Computed values

According to transition-state theory on optB88-vdW//r2SCAN+rVV10, bis(ethylcyclopentadienyl)ruthenium adsorbed on a full inhibitor layer of (dimethylamino)dimethyl(octyl)silane (bound by SiMe2(nOct)(NMe2) → SiC12H28N* + ½ H2; 1.1 per nm²) on clean TiN (100) facet (1.78 nm² supercell, gas pressure 10 Pa) (remark: not checked against measurements; its electronic state is in doubt; with estimated vibrations) has a common logarithm of the fraction of sites occupied by the intact molecule at equilibrium at 250 °C, disregarding reactions of -7.3.
At the transition-state theory on rev-vdW-DF2//r2SCAN+rVV10 level, bis(cyclopentadienyl)dimethylhafnium adsorbed on a full inhibitor layer of acetic acid (bound by AcOH → C2H3O2* + ½ H2; 6.7 per nm²), less one molecule per cell, on bare Cu(111) (1.48 nm² cell, gas at 10 Pa) (remark: not checked against measurements; with estimated vibrations) shows a common logarithm of the fraction of sites occupied by the intact molecule at equilibrium at 250 °C, disregarding reactions of -10.2.
According to transition-state theory on optB88-vdW//r2SCAN+rVV10, HfCl4 adsorbed on a full inhibitor layer of acetone (bound by acetone → C3H5O* + ½ H2; 4.4 per nm²) on bare (0001) face of ruthenium (1.57 nm² supercell, gas pressure 10 Pa) (remark: not checked against measurements; it binds more strongly between the inhibitors; rates may be too high at low temperature; the inhibitors move aside, over an unknown barrier; with estimated vibrations) has a common logarithm of the fraction of sites occupied by the intact molecule at equilibrium at 250 °C, disregarding reactions of -6.3.
At the transition-state theory on HSE06-D3(BJ)//r2SCAN+rVV10 level, bis(N,N'-diisopropylacetamidinato)manganese adsorbed on methylated a-SiO2 slab modeling SiOCH, bearing 2.8 Si-CH3 groups and 1.4 OH groups per nm² (1.45 nm² supercell, gas pressure 10 Pa) (remark: not checked against measurements; one patch of a glass that a learned potential made; the slab may have a lower form) shows a common logarithm of the fraction of sites occupied by the intact molecule at equilibrium at 250 °C, disregarding reactions of -5.0.
According to transition-state theory on rev-vdW-DF2//r2SCAN+rVV10, HfCl4 adsorbed on a full inhibitor layer of butanethiol (bound by BuSH + OH* → C4H9S* + H2O; 3.8 per nm²), less one molecule per cell, on OH-terminated monoclinic HfO2(-111) (2.3 terminal and 2.3 bridging OH nm⁻²) (1.31 nm² supercell, gas pressure 10 Pa) (remark: not checked against measurements; with estimated vibrations) has a common logarithm of the fraction of sites occupied by the intact molecule at equilibrium at 250 °C, disregarding reactions of -0.1.
According to transition-state theory on r2SCAN+rVV10, MoCl5 adsorbed on a full inhibitor layer of benzoic acid (bound by PhCOOH → C7H5O2* + ½ H2; 2.0 per nm²) on bare (110) face of tungsten (1.48 nm² supercell, gas pressure 10 Pa) (remark: not checked against measurements; the inhibitors move aside, over an unknown barrier; with estimated vibrations) has a common logarithm of the fraction of sites occupied by the intact molecule at equilibrium at 400 °C, disregarding reactions of -0.5.
At the transition-state theory on optB88-vdW//r2SCAN+rVV10 level, H2 adsorbed on Si(100)-(2×1), with one H on each dimer atom, carrying the product of Si-H* + Ru(tmm)(CO)3 → Si-Ru(CO)3(tmm·H)* (1.18 nm² cell, gas at 10 Pa) (remark: not checked against measurements; the precursor's own reaction is doubtful) shows a common logarithm of the fraction of sites occupied by the intact molecule at equilibrium at 250 °C, disregarding reactions of -7.0.
At the transition-state theory on optB88-vdW//r2SCAN+rVV10 level, MoF6 adsorbed on bare Ir(111) (1.02 nm² cell, gas at 10 Pa) (remark: not checked against measurements; the adsorbed molecule has a nearly broken bond) shows a common logarithm of the fraction of sites occupied by the intact molecule at equilibrium at 250 °C, disregarding reactions of -9.3.
At the transition-state theory on optB88-vdW//r2SCAN+rVV10 level, dicarbonyl(methylcyclopentadienyl)(nitrosyl)molybdenum adsorbed on amorphous WO3 with 4.1 OH/nm² (model of the native oxide on W) (1.46 nm² supercell, gas pressure 10 Pa) (remark: not checked against measurements; one patch of a glass that a learned potential made) shows a common logarithm of the fraction of sites occupied by the intact molecule at equilibrium at 250 °C, disregarding reactions of -5.3.
According to transition-state theory on optB88-vdW//r2SCAN+rVV10, MoO2Cl2 adsorbed on a full inhibitor layer of acetylacetone (enol) (bound by Hacac + OH* → C5H7O2* + H2O; 2.8 per nm²), less one molecule per cell, on OH-terminated wz-CoO(0001), 5.7 bridge-bonded OH per nm², a model for cobalt's native oxide (1.40 nm² supercell, gas pressure 10 Pa) (remark: not checked against measurements; this method nearly closes the oxide's gap; with estimated vibrations) has a common logarithm of the fraction of sites occupied by the intact molecule at equilibrium at 400 °C, disregarding reactions of 0.0.
According to transition-state theory on r2SCAN+rVV10, MoO2Cl2 adsorbed on a full inhibitor layer of aniline (bound by aniline → C6H6N* + ½ H2; 4.3 per nm²) on clean NiAl (110) facet (0.92 nm² supercell, gas pressure 10 Pa) (remark: not checked against measurements; it binds more strongly between the inhibitors; rates may be too high at low temperature; with estimated vibrations) has a common logarithm of the fraction of sites occupied by the intact molecule at equilibrium at 400 °C, disregarding reactions of -10.5.
According to transition-state theory on optB88-vdW//r2SCAN+rVV10, bis(cyclopentadienyl)ruthenium adsorbed on bare (0001) face of cobalt (0.84 nm² supercell, gas pressure 10 Pa) (remark: not checked against measurements; crowded by its periodic images; the adsorbed molecule has a nearly broken bond) has a common logarithm of the fraction of sites occupied by the intact molecule at equilibrium at 250 °C, disregarding reactions of -0.2.